First-principles data

a free-standing (101) slab of tetragonal (P42/nmc) ZrO2 with 6 cation layers (indexing cell: 3.6 × 3.6 × 5.2 Å, surfaces: bare, defects per 45 Å² cell: 1 Ca_Zr and 1 V_O, dopant position: outermost cation layer) was studied in r2SCAN on r2SCAN+rVV10 geometries (remark: not checked against measurements), where its solution energy (taking up rock-salt CaO and giving off monoclinic ZrO2) equals -1.374 eV per Ca and its change on doping in the vacuum-level step (face near the dopants minus far face) equals -0.53 eV.

Within r2SCAN on r2SCAN+rVV10 geometries, a free-standing (101) film of 6 cation layers cut from anatase (I41/amd) TiO2 (2×1 cell, bare, doped with 1 Ca for Ti and 1 O vacancy per 39 Å² cell, dopants in the outermost cation layer) (remark: not checked against measurements) is found to have a solution energy (taking up rock-salt CaO and giving off rutile TiO2) of 0.320 eV per Ca and a change on doping in the vacuum-level step (face near the dopants minus far face) of -1.50 eV.

Within LDA on r2SCAN+rVV10 geometries, a free-standing (101) slab of tetragonal (P42/nmc) Hf0.5Zr0.5O2 with 6 cation layers (hkl in the 3.6 × 3.6 × 5.2 Å setting, alternating-plane Hf/Zr ordering, unpassivated, 1 Ca-substituted Hf sites and 1 O vacancy per 45 Å² cell, dopants in the second cation layer) (remark: not checked against measurements; the doped film is only metastable) is found to have a solution energy (taking up rock-salt CaO and giving off monoclinic HfO2) of -0.834 eV per Ca and a change on doping in the vacuum-level step (face near the dopants minus far face) of -0.85 eV.

Within r2SCAN+rVV10, an isolated slab with 6 metal-atom layers built from bulk P21/c HfO2 in the (001) orientation (p(2×1), clean surfaces, 1 Ca on Hf sites plus 1 O vacancy per 53 Å², dopants one cation layer below the surface) (remark: not checked against measurements; includes a lasting rearrangement of the host; includes a move of the O vacancy to the surface) is found to have a solution energy (taking up rock-salt CaO and giving off monoclinic HfO2) of 0.849 eV per Ca and a change on doping in the vacuum-level step (face near the dopants minus far face) of -0.24 eV.